Calculated properties

[DFT-PBEsol] Au3Sn2Sb, thin (110)-oriented layer, roughly 13 angstroms thick, using the ordered phase's crystallographic axes (remark: doubtful): D(E) averaged from about 0.2 eV below to about 0.2 eV above EF = 0.425 states/eV per atom
[DFT-r2SCAN] LuPtP (P-6m2), (11-20) surface, 10.1 Å film: D(E) averaged from about 0.2 eV below to about 0.2 eV above EF = 0.306 states/eV per atom
[AM05] CuGa2Te4, (101) film, about 10 Å thick (on the ordered crystal's own axes): D(E) averaged from about 0.2 eV below to about 0.2 eV above EF = 0.552 states/eV per atom
[DFT-r2SCAN] Au4CuGa, thin (010)-oriented layer, ~11 Å thick ({001} of the parent tetragonal lattice), outermost Au replaced by Pt: D(E) averaged from about 0.2 eV below to about 0.2 eV above EF = 0.315 states/eV per atom
[DFT-HSE06] Y2TeS(11-20) surface (P6_3/mmc), 4.0 Å thick layer: D(E) averaged from about 0.2 eV below to about 0.2 eV above EF = 0.635 states/eV per atom
[DFT-r2SCAN] Sr5CaZn4(110) surface (P4/mmm), 8.2 Å thick layer: D(E) averaged from about 0.2 eV below to about 0.2 eV above EF = 0.882 states/eV per atom
[DFT-HSE06] CaBe2Ge2-type ThCo2P2(100) surface, 6.0 Å thick layer: D(E) averaged from about 0.2 eV below to about 0.2 eV above EF = 0.198 states/eV per atom, DOS spin polarization near EF = 21.13 %, largest atomic spin magnetic moment = 1.541 μB
[DFT (LDA)] CaIr2SiGe (I4mm), (100) surface, 6.2 Å film: D(E) averaged from about 0.2 eV below to about 0.2 eV above EF = 0.632 states/eV per atom
[DFT-HSE06] CaMgPt2Al (I-4m2), (100) surface, 12.3 Å film: D(E) averaged from about 0.2 eV below to about 0.2 eV above EF = 0.319 states/eV per atom
[EV93] La6AlSb2, (10-10) film, about 7 Å thick (on the ordered crystal's own axes), with Y for the outermost La: D(E) averaged from about 0.2 eV below to about 0.2 eV above EF = 1.803 states/eV per atom
[DFT-HSE06] Fe7Co2(10-10) surface (P-3m1), 10.3 Å thick layer: D(E) averaged from about 0.2 eV below to about 0.2 eV above EF = 0.286 states/eV per atom, DOS spin polarization near EF = -18.06 %, largest atomic spin magnetic moment = 3.249 μB
[r2SCAN+SOC] CaPtSi(001) surface (P2_13), 9.5 Å thick layer: D(E) averaged from about 0.2 eV below to about 0.2 eV above EF = 0.538 states/eV per atom
[DFT-PBEsol] Pd4Cu(110) surface (I4/mmm), 7.7 Å thick layer: D(E) averaged from about 0.2 eV below to about 0.2 eV above EF = 1.626 states/eV per atom
[optB88-vdW] ZrPd2Al5 (I4/mmm), (100) surface, 4.1 Å film: D(E) averaged from about 0.2 eV below to about 0.2 eV above EF = 0.667 states/eV per atom
[DFT-HSE06] RhCo2Ni(110) surface (P4mm), 7.2 Å thick layer (remark: doubtful: the cells may be in different spin or electronic states, so their differences needn't come from the stated change): D(E) averaged from about 0.2 eV below to about 0.2 eV above EF = 0.210 states/eV per atom, DOS spin polarization near EF = -2.77 %, largest atomic spin magnetic moment = 2.373 μB
[BEEF-vdW] Si4C (I41/amd), (101) surface, 10.4 Å film: D(E) averaged from about 0.2 eV below to about 0.2 eV above EF = 0.274 states/eV per atom
[DFT-PBEsol] TiAg2(10-11) surface (P6/mmm), 11.1 Å thick layer: D(E) averaged from about 0.2 eV below to about 0.2 eV above EF = 0.944 states/eV per atom
[DFT-r2SCAN] CaSc4Ni5 (P4/mmm), (110) surface, 4.5 Å film: D(E) averaged from about 0.2 eV below to about 0.2 eV above EF = 0.777 states/eV per atom
[HSE12s] PdAu4Ag3(100) surface (I4/mmm), 4.0 Å thick layer: D(E) averaged from about 0.2 eV below to about 0.2 eV above EF = 0.211 states/eV per atom
[DFT-HSE06] CaPtGa2 (Cmcm), (010) surface, 5.0 Å film (remark: doubtful): D(E) averaged from about 0.2 eV below to about 0.2 eV above EF = 0.641 states/eV per atom
[r2SCAN+SOC] Mg5In (Amm2), (100) surface, 4.8 Å film (remark: doubtful): D(E) averaged from about 0.2 eV below to about 0.2 eV above EF = 0.595 states/eV per atom
[DFT-HSE06] YSc2Ni3 (P4/mmm): D(E) averaged from about 0.2 eV below to about 0.2 eV above EF = 0.541 states/eV per atom
[DFT (LDA)] Ru3Ir(100) surface (Imm2), 6.8 Å thick layer: D(E) averaged from about 0.2 eV below to about 0.2 eV above EF = 1.326 states/eV per atom
[BLYP] Hf2GaN (R-3m): D(E) averaged from about 0.2 eV below to about 0.2 eV above EF = 0.359 states/eV per atom, average band velocity magnitude at EF = 5.042 10⁵ m/s
[TASK] Hf6CN5(010) surface (Cmmm), 13.6 Å thick layer: D(E) averaged from about 0.2 eV below to about 0.2 eV above EF = 0.229 states/eV per atom
[optB88-vdW] TiPdZn2 (F-43m): D(E) averaged from about 0.2 eV below to about 0.2 eV above EF = 0.517 states/eV per atom, average band velocity magnitude at EF = 3.120 10⁵ m/s
[DFT-r2SCAN] Nb5VW4 (P4/mmm), (101) surface, 9.4 Å film: D(E) averaged from about 0.2 eV below to about 0.2 eV above EF = 0.898 states/eV per atom
[DFT-r2SCAN] Sc4TiSb5, thin (001)-oriented layer, ≈14-Å-thick layer, film plane {100} in the underlying cubic frame: D(E) averaged from about 0.2 eV below to about 0.2 eV above EF = 0.313 states/eV per atom
[DFT-r2SCAN] Mg2Y2Cu (Ibam), (100) surface, 6.4 Å film: D(E) averaged from about 0.2 eV below to about 0.2 eV above EF = 0.768 states/eV per atom
[BEEF-vdW] V5W4Ru (P4/mmm): D(E) averaged from about 0.2 eV below to about 0.2 eV above EF = 0.596 states/eV per atom
[DFT-PBEsol] CoNi2, (0001) film, about 12 Å thick ({111} on the underlying cubic axes), with Fe for the outermost Ni: D(E) averaged from about 0.2 eV below to about 0.2 eV above EF = 1.446 states/eV per atom, DOS spin polarization near EF = -65.52 %, largest atomic spin magnetic moment = 2.348 μB
[DFT (LDA)] V3Te2 (I4/mmm): D(E) averaged from about 0.2 eV below to about 0.2 eV above EF = 0.772 states/eV per atom